{"formula": "(001)-stacked superlattice of perovskite-structured SrTiO3 and CaZrO3", "case": "1 and 1 cation planes in turn, stress-free, space group Pc, pseudocubic axes a ≤ b", "xc": "LDA", "remark": "the same calculation in PBEsol on the r2SCAN+rVV10 structure missed its lab check", "a-axis high-frequency permittivity ε∞": 5.21, "high-frequency relative permittivity ε∞ in the b direction": 5.21, "optical-frequency dielectric constant for E ∥ c": 5.22}
{"formula": "Al-doped rutile TiO2 with 2 Al replacing Ti and 1 O vacancy per 8 formula units", "case": "lowest arrangement found, (101) film strained 50% of the way to the lattice of IrO2, space group P1, the ideal rutile cell's axes", "xc": "PBEsol", "remark": "the same calculation in PBEsol on the r2SCAN+rVV10 structure missed its lab check", "a-axis high-frequency permittivity ε∞": 5.56, "high-frequency relative permittivity ε∞ in the b direction": 5.49, "optical-frequency dielectric constant for E ∥ c": 6.47}
{"formula": "Al-doped rutile TiO2 with 2 Al replacing Ti and 1 O vacancy per 16 formula units", "case": "lowest arrangement found, (110) film at +1% biaxial strain, space group Cm, the ideal rutile cell's axes a ≤ b", "xc": "PBEsol on r2SCAN+rVV10 geometries", "remark": "this method missed its lab check; the rutile cell can't hold a distortion that may lower it; for one orientation of the dopants", "a-axis high-frequency permittivity ε∞": 6.22, "high-frequency relative permittivity ε∞ in the b direction": 6.22, "optical-frequency dielectric constant for E ∥ c": 7.56}
{"formula": "rutile TiO2 codoped with 1 Sc_Ti and 1 F_O per 8 f.u.", "case": "lowest arrangement found, stress-free, space group Imm2, the ideal rutile cell's axes a ≤ b", "xc": "PBEsol", "remark": "the same calculation in PBEsol on the r2SCAN+rVV10 structure missed its lab check", "a-axis high-frequency permittivity ε∞": 6.49, "high-frequency relative permittivity ε∞ in the b direction": 6.49, "optical-frequency dielectric constant for E ∥ c": 7.54}
{"formula": "BaSnO3 perovskite", "case": "(001) film at +1% biaxial strain, space group Fmmm, pseudocubic axes a ≤ b", "xc": "LDA", "remark": "the same calculation in PBEsol on the r2SCAN+rVV10 structure missed its lab check; its symmetry isn't settled", "a-axis high-frequency permittivity ε∞": 4.88, "high-frequency relative permittivity ε∞ in the b direction": 4.89, "optical-frequency dielectric constant for E ∥ c": 4.85}
{"formula": "rutile TiO2 supercell (16 formula units) with 1 Al and 1 V substituting for Ti atoms", "case": "lowest arrangement found, stress-free, space group Cm, the ideal rutile cell's axes a ≤ b", "xc": "LDA", "remark": "the same calculation in PBEsol on the r2SCAN+rVV10 structure missed its lab check", "a-axis high-frequency permittivity ε∞": 7.16, "high-frequency relative permittivity ε∞ in the b direction": 7.16, "optical-frequency dielectric constant for E ∥ c": 8.39}
{"formula": "GdScO3 perovskite", "case": "stress-free, space group Pnma, pseudocubic axes a ≤ b ≤ c", "xc": "r2SCAN+rVV10", "remark": "not checked against measurements; from finite fields, so perhaps 2-3% low", "a-axis high-frequency permittivity ε∞": 4.27, "high-frequency relative permittivity ε∞ in the b direction": 4.50, "optical-frequency dielectric constant for E ∥ c": 4.50}
{"formula": "TiO2 in the rutile structure", "case": "(100) film clamped to the lattice of WO2, space group C2, the ideal rutile cell's axes", "xc": "PBEsol on r2SCAN+rVV10 geometries", "remark": "this method missed its lab check; one mode may be slightly unstable", "a-axis high-frequency permittivity ε∞": 6.47, "high-frequency relative permittivity ε∞ in the b direction": 6.90, "optical-frequency dielectric constant for E ∥ c": 8.59}
{"formula": "KTaO3 perovskite", "case": "(001) film at -2% biaxial strain, space group P4mm, pseudocubic axes a ≤ b", "xc": "PBEsol on r2SCAN+rVV10 geometries", "remark": "this method missed its lab check", "a-axis high-frequency permittivity ε∞": 5.29, "high-frequency relative permittivity ε∞ in the b direction": 5.29, "optical-frequency dielectric constant for E ∥ c": 4.91}
{"formula": "Al-doped rutile TiO2 with 2 Al replacing Ti and 1 O vacancy per 8 formula units", "case": "lowest arrangement found, (101) film at -2% biaxial strain, space group P1, the ideal rutile cell's axes", "xc": "LDA", "remark": "the same calculation in PBEsol on the r2SCAN+rVV10 structure missed its lab check", "a-axis high-frequency permittivity ε∞": 5.76, "high-frequency relative permittivity ε∞ in the b direction": 5.71, "optical-frequency dielectric constant for E ∥ c": 6.56}
{"formula": "rutile TiO2 with 1 N for O and 1 F for O in 8 formula units", "case": "lowest arrangement found, stress-free, space group Cm, the ideal rutile cell's axes a ≤ b", "xc": "PBEsol", "remark": "the same calculation in PBEsol on the r2SCAN+rVV10 structure missed its lab check", "a-axis high-frequency permittivity ε∞": 7.07, "high-frequency relative permittivity ε∞ in the b direction": 7.07, "optical-frequency dielectric constant for E ∥ c": 8.21}
{"formula": "perovskite PbHfO3", "case": "stress-free, space group R3c, pseudocubic axes a ≤ b ≤ c", "xc": "PBEsol", "remark": "the same calculation in PBEsol on the r2SCAN+rVV10 structure missed its lab check", "a-axis high-frequency permittivity ε∞": 6.11, "high-frequency relative permittivity ε∞ in the b direction": 6.11, "optical-frequency dielectric constant for E ∥ c": 6.10}
{"formula": "Y-doped rutile TiO2 with 2 Y replacing Ti and 1 O vacancy per 8 formula units", "case": "lowest arrangement found, (001) film at -2% biaxial strain, space group Imm2, the ideal rutile cell's axes a ≤ b", "xc": "PBEsol on r2SCAN+rVV10 geometries", "remark": "this method missed its lab check", "a-axis high-frequency permittivity ε∞": 5.39, "high-frequency relative permittivity ε∞ in the b direction": 5.39, "optical-frequency dielectric constant for E ∥ c": 5.92}
{"formula": "perovskite (SrHfO3)_8 containing 1 substitutional Mg at Sr positions", "case": "stress-free, space group Pm, pseudocubic axes a ≤ b ≤ c", "xc": "LDA", "remark": "the same calculation in PBEsol on the r2SCAN+rVV10 structure missed its lab check", "a-axis high-frequency permittivity ε∞": 4.45, "high-frequency relative permittivity ε∞ in the b direction": 4.39, "optical-frequency dielectric constant for E ∥ c": 4.39}
{"formula": "perovskite (SrTiO3)_8 containing 1 substitutional Ba at Sr positions", "case": "stress-free, space group R3, pseudocubic axes a ≤ b ≤ c", "xc": "PBEsol", "remark": "the same calculation in PBEsol on the r2SCAN+rVV10 structure missed its lab check; its symmetry isn't settled", "a-axis high-frequency permittivity ε∞": 6.16, "high-frequency relative permittivity ε∞ in the b direction": 6.16, "optical-frequency dielectric constant for E ∥ c": 6.16}
{"formula": "Zr-substituted rutile TiO2 (6 Zr_Ti per 8-f.u. cell)", "case": "one quasi-random cell, stress-free, space group Cm, the ideal rutile cell's axes a ≤ b", "xc": "LDA", "remark": "the same calculation in PBEsol on the r2SCAN+rVV10 structure missed its lab check", "a-axis high-frequency permittivity ε∞": 5.38, "high-frequency relative permittivity ε∞ in the b direction": 5.38, "optical-frequency dielectric constant for E ∥ c": 6.14}
{"formula": "SrSnO3 perovskite", "case": "(001) film at +3% biaxial strain, space group Pnma, pseudocubic axes a ≤ b", "xc": "LDA", "remark": "the same calculation in PBEsol on the r2SCAN+rVV10 structure missed its lab check", "a-axis high-frequency permittivity ε∞": 4.58, "high-frequency relative permittivity ε∞ in the b direction": 4.58, "optical-frequency dielectric constant for E ∥ c": 4.45}
{"formula": "SrTiO3 (perovskite, 4 f.u.) with Zn-for-Ti substitution (×1) and O vacancy (×1)", "case": "lowest arrangement found, stress-free, space group Cm, pseudocubic axes a ≤ b ≤ c", "xc": "LDA", "remark": "the same calculation in PBEsol on the r2SCAN+rVV10 structure missed its lab check", "a-axis high-frequency permittivity ε∞": 5.45, "high-frequency relative permittivity ε∞ in the b direction": 5.32, "optical-frequency dielectric constant for E ∥ c": 5.16}
{"formula": "anatase polymorph of TiO2 with 1 O-site vacancy and substitution of 1 Ti by Mg per 8 formula units", "case": "lowest arrangement found, stress-free, space group Cm, the ideal anatase cell's axes a ≤ b", "xc": "PBEsol", "remark": "the same calculation in PBEsol on the r2SCAN+rVV10 structure missed its lab check; the anatase cell is probably only metastable", "a-axis high-frequency permittivity ε∞": 5.90, "high-frequency relative permittivity ε∞ in the b direction": 5.21, "optical-frequency dielectric constant for E ∥ c": 5.47}
{"formula": "TiO2 in the rutile structure", "case": "stress-free, space group I212121, the ideal rutile cell's axes a ≤ b", "xc": "PBEsol", "remark": "the same calculation in PBEsol on the r2SCAN+rVV10 structure missed its lab check; its symmetry isn't settled", "a-axis high-frequency permittivity ε∞": 7.29, "high-frequency relative permittivity ε∞ in the b direction": 7.29, "optical-frequency dielectric constant for E ∥ c": 8.80}
{"formula": "rutile TiO2 supercell (8 formula units) with 2 Sc and 1 Mo substituting for Ti atoms", "case": "lowest arrangement found, stress-free, space group Imm2, the ideal rutile cell's axes a ≤ b", "xc": "PBEsol", "remark": "the same calculation in PBEsol on the r2SCAN+rVV10 structure missed its lab check", "a-axis high-frequency permittivity ε∞": 5.99, "high-frequency relative permittivity ε∞ in the b direction": 5.99, "optical-frequency dielectric constant for E ∥ c": 6.72}
{"formula": "Y/Al co-doped CaTiO3 perovskite (1 Y replacing Ca and 1 Al replacing Ti per 8 f.u.)", "case": "one quasi-random cell, stress-free, space group P1, pseudocubic axes a ≤ b ≤ c", "xc": "PBEsol", "remark": "the same calculation in PBEsol on the r2SCAN+rVV10 structure missed its lab check", "a-axis high-frequency permittivity ε∞": 5.89, "high-frequency relative permittivity ε∞ in the b direction": 5.93, "optical-frequency dielectric constant for E ∥ c": 5.82}
{"formula": "Al-doped rutile TiO2 with 2 Al replacing Ti and 1 O vacancy per 16 formula units", "case": "lowest arrangement found, (110) film clamped to the lattice of IrO2, space group Cm, the ideal rutile cell's axes a ≤ b", "xc": "LDA", "remark": "the same calculation in PBEsol on the r2SCAN+rVV10 structure missed its lab check; the rutile cell can't hold a distortion that may lower it; for one orientation of the dopants", "a-axis high-frequency permittivity ε∞": 6.41, "high-frequency relative permittivity ε∞ in the b direction": 6.41, "optical-frequency dielectric constant for E ∥ c": 6.88}
{"formula": "SrTiO3 perovskite", "case": "(111) film at +2% biaxial strain, space group Cc, pseudocubic axes a ≤ b ≤ c", "xc": "PBEsol", "remark": "the same calculation in PBEsol on the r2SCAN+rVV10 structure missed its lab check; functionals give different space groups", "a-axis high-frequency permittivity ε∞": 5.82, "high-frequency relative permittivity ε∞ in the b direction": 5.95, "optical-frequency dielectric constant for E ∥ c": 5.93}